When a neutral Sc-on-Ga antisite defect in rhombohedral ordered Sc0.5Ga0.25Al0.25N (space group R3m) (32 atoms/cell) is calculated with DFT-PBE, the average outward movement of the atoms coordinating the defect site is 0.043 Å and the largest displacement of a host atom is 0.060 Å.
When a neutral vacant Si site (site 1 of 2) in rhombohedral ordered Sr0.75Ca0.25Si2 (space group R32) (24 atoms/cell) is calculated with DFT (r2SCAN), the average outward movement of the atoms coordinating the defect site is -0.044 Å and the largest displacement of a host atom is 0.568 Å.
We ran DFT (r2SCAN) on a neutral vacant Ta site in trigonal tantalum(III) nitride (TaN) (space group P-3m1) (36 atoms/cell) and found that its average outward movement of the atoms coordinating the defect site is 0.049 Å and its largest displacement of a host atom is 0.151 Å.
When a neutral Ga vacancy in InGaAlAs3 (space group Imm2) (30-atom cell) is calculated with DFT-PBE, the average outward movement of the atoms coordinating the defect site is -0.182 Å and the largest displacement of a host atom is 0.293 Å.
We ran DFT-PBEsol on a neutral As-on-P antisite defect in orthorhombic Ga2InPAs2 (space group Imm2) (30 atoms/cell) and found that its average outward movement of the atoms coordinating the defect site is 0.068 Å and its largest displacement of a host atom is 0.071 Å.
We ran DFT (r2SCAN) on a neutral vacant Al site in trigonal AlGa2PSb2 (space group P3m1) (24 atoms/cell) and found that its average outward movement of the atoms coordinating the defect site is -0.259 Å and its largest displacement of a host atom is 0.300 Å.
When a neutral vacant Ru site (next to 8 Ru and 6 Si) in orthorhombic Ru5Si3 (space group Pbam) (32 atoms/cell) is calculated with DFT (r2SCAN), the average outward movement of the atoms coordinating the defect site is -0.008 Å and the largest displacement of a host atom is 0.178 Å.
When a neutral Ge-on-Si antisite defect in monoclinic ordered Ge0.5Si0.5O2 (space group Pc) (24 atoms/cell) is calculated with DFT (LDA), the average outward movement of the atoms coordinating the defect site is 0.117 Å and the largest displacement of a host atom is 0.150 Å.
We ran DFT-PBE on a neutral vacant Pb site in rock-salt lead monotelluride (32 atoms/cell) and found that its average outward movement of the atoms coordinating the defect site is 0.028 Å and its largest displacement of a host atom is 0.041 Å.
When a neutral W-on-Te antisite defect (next to 3 Mo) in trigonal ordered W0.5Mo0.5Se1.5Te0.5 (space group P3m1) (36 atoms/cell) is calculated with rev-vdW-DF2, the average outward movement of the atoms coordinating the defect site is -0.141 Å and the largest displacement of a host atom is 0.142 Å.
We ran DFT-PBE on a neutral vacant As site (next to 3 Al and 1 Ga) in trigonal AlGaNAs (space group P3m1) (32 atoms/cell) and found that its average outward movement of the atoms coordinating the defect site is -0.191 Å and its largest displacement of a host atom is 0.452 Å.
When a neutral vacant Al site in rhombohedral ordered Ga0.5Al0.5P0.5Sb0.5 (space group R3m) (biaxial ε∥ = -2.25%, (0001) plane in the ordered lattice's basis, cell size 28 atoms) is calculated with DFT-PBEsol, the average outward movement of the atoms coordinating the defect site is -0.388 Å and the largest displacement of a host atom is 0.473 Å.